Calculated properties

Compound  Symmetry  Case  Functional  Electronic DOS in a window of about ±0.4 eV centered on the Fermi energy [states/eV per atom]  Spin polarisation near the Fermi level [%]  Total magnetic moment per cell [μ_B]  Maximum local spin moment [μ_B]
PtAg3  Pm-3m, #221  cobalt-on-platinum substitution, sublattice concentration 1/8  HSE06  0.216  -2.05  1.956  2.058